Calculated properties

We ran r²SCAN on rhombohedral Be2Se3TeZn2 in R3m and found that its electron effective mass is 0.18 m₀.
When Zr3MoRh2 in P4/mmm is calculated with GGA-PBEsol, the bulk modulus B0 is 175 GPa.
When rhombohedral Na2O6SSi in R3 is calculated with SevenNet-0 (machine-learned potential) (remark: without LO-TO splitting), the top zone-centre optical mode is 860 cm⁻¹.
We ran evGW0@r2SCAN on orthorhombic Br3CsIRb3 in Amm2 and found that its computed energy gap is 6.58 eV.